First-principles data

We ran DFT-r2SCAN on the point defect Ta_Ga in monoclinic Ga2O3 (charge state +2, on the octahedral gallium site) and found that its distance between Ta and its 2 nearest O neighbours is 1.93 Å, its Ta–O stretching force constant for the 2 nearest O neighbors is 15.3 eV/Å², its separation between tantalum and its 3rd closest neighbouring oxygen atom is 1.96 Å, its spring constant for stretching between tantalum and the 3rd closest oxygen atom is 11.3 eV/Å², its distance between Ta and its 4th closest O neighbour is 2.03 Å and its k_stretch(Ta–O) for the 4th nearest O is 7.6 eV/Å². We ran DFT-r2SCAN on the point defect Ta_In in rhombohedral GaInZnO4 (R3m, #160) (ordered structure, +2 charge state) and found that its distance between Ta and its 3 nearest O neighbours is 1.99 Å, its Ta–O stretching force constant for the 3 nearest O neighbors is 8.5 eV/Å², its distance from Ta to each of its 4th through 6th closest O neighbors is 2.05 Å and its Ta–O stretching force constant for the 4th to 6th nearest O atoms is 4.5 eV/Å².